GLLB-SC gives a two-dimensional (2D) nanosheet of In2SeS a computed band gap of 3.12 eV.
PBE+D3(BJ) gives In3GaSe2S2 in P3m1 (at 1.5 GPa) a computed band gap of 0.61 eV.
DFT-r2SCAN gives tetragonal perovskite SrSnO3 a computed band gap of 2.55 eV. As measured, SrSnO3 (Pnma) has a band gap of 4.0 eV (approximate value).
DFT (LDA) predicts that MoAg in P4/mmm (+2.4% biaxial strain in the (001) plane) has a computed band gap of 0.00 eV.